When AuNi₂Pt₃ (P4/mmm, tetragonal) is calculated with PBEsol, the net magnetization is 0.35 μ_B/atom.
We ran r2SCAN on the (010) surface of MnNaO₄Rb₂ (P2₁/m, monoclinic) (8.9 Å thick film) and found that its IP is 4.07 eV.